## Ag₅Sn (C2), -3% biaxial strain in the (100) plane, other dimensions held
r²SCAN results
mean distance to the nearest neighbour: 2.859 Å
shortest distance from Sn to its first shell of neighbours: 2.865 Å
longest distance from Sn to its first shell of neighbours: 2.942 Å

## TiPtAg (I4mm), on the lattice of TiNiAg
r²SCAN results
mean distance to the nearest neighbour: 2.610 Å
mean distance from the Pt site to its 9 nearest neighbours: 2.661 Å

## xenotime-type gadolinium orthoarsenate, +3.38% shear strain between [110] and [001]
GGA-PBEsol results
mean distance to the nearest neighbour: 1.801 Å
shortest distance from Gd to its first shell of neighbours: 2.312 Å
longest distance from Gd to its first shell of neighbours: 2.446 Å

## Ba₂LaBiO₆ (C2/m), -4.5% uniaxial strain along [010], other dimensions held
HSE results
mean distance to the nearest neighbour: 2.216 Å
shortest distance from La to its first shell of neighbours: 2.310 Å
longest distance from La to its first shell of neighbours: 2.382 Å

## Au₂Cu₂TiS₄ (I4̄2m), on the lattice of Ag2Cu2TiS4
r²SCAN results
mean distance to the nearest neighbour: 2.363 Å
mean distance from the Au site to its 4 nearest neighbours: 2.571 Å

## Co7In (Fm-3m), on the lattice of Rh7In
r²SCAN results
mean distance to the nearest neighbour: 2.727 Å
mean distance from the Co site to its 12 nearest neighbours: 2.727 Å

## CoInSi (P2₁/m), +3% biaxial strain in the (010) plane, other dimensions held
r²SCAN results
mean distance to the nearest neighbour: 2.431 Å
shortest distance from Si to its first shell of neighbours: 2.301 Å
longest distance from Si to its first shell of neighbours: 2.562 Å

## W₄Ru (I4/mmm), on the lattice of W4Ag
r²SCAN results
mean distance to the nearest neighbour: 2.748 Å
mean distance from the Ru site to its 14 nearest neighbours: 2.947 Å

## ZnTlAsSe (R3m), on the lattice of ZnInAsSe
r²SCAN results
mean distance to the nearest neighbour: 2.488 Å
mean distance from the Tl site to its 4 nearest neighbours: 2.627 Å

## orthorhombic silver aluminum oxide, +1.2% shear strain between [001] and [010]
r²SCAN results
mean distance to the nearest neighbour: 1.904 Å
shortest distance from Ag to its first shell of neighbours: 2.339 Å
longest distance from Ag to its first shell of neighbours: 2.501 Å

## Sn₃S₂Se₄ (P3m1), +1% uniaxial strain along [0001], other dimensions held
r2SCAN+D3(BJ) results
mean distance to the nearest neighbour: 2.656 Å
shortest distance from Sn to its first shell of neighbours: 2.608 Å
longest distance from Sn to its first shell of neighbours: 2.699 Å

## SrH4O2BrCl (Cm)
GGA-PBEsol results
mean distance to the nearest neighbour: 1.425 Å
lattice constant b: 9.261 Å
lattice constant c: 4.427 Å
mean distance from Br to its 2 nearest neighbours: 2.254 Å
mean distance from Cl to its 2 nearest neighbours: 2.166 Å

## ilmenite cadmium metastannate, +2.4% biaxial strain in the (10-10) plane, other dimensions held
r²SCAN results
mean distance to the nearest neighbour: 2.112 Å
shortest distance from Cd to its first shell of neighbours: 2.258 Å
longest distance from Cd to its first shell of neighbours: 2.548 Å

## Ir₂PdAl₃ (P4/mmm), on the lattice of Ir2PdGa3
r²SCAN results
mean distance to the nearest neighbour: 2.627 Å
mean distance from the Al site to its first shell of neighbours: 2.762 Å

## TaW₂Ti₂ (I4/mmm), on the lattice of TaW2Mo2
r²SCAN results
mean distance to the nearest neighbour: 2.702 Å
mean distance from the Ti site to its 8 nearest neighbours: 2.783 Å

## LaSc2AlN4 (R3m), on the lattice of YSc2AlN4
r²SCAN results
mean distance to the nearest neighbour: 2.211 Å
mean distance from the La site to its 6 nearest neighbours: 2.464 Å